At the scalar-relativistic r²SCAN level, an isolated system of one neutral copper atom and one neutral indium atom (energetically most favorable electronic state identified) shows an E_HOMO at R = 1.3 Å of -4.39 eV, an E_HOMO at R = 1.4 Å of -4.13 eV, an E_HOMO at R = 1.5 Å of -3.93 eV, an E_HOMO at R = 1.6 Å of -4.18 eV, an E_HOMO at R = 1.8 Å of -4.35 eV and an E_HOMO at R = 2 Å of -4.47 eV.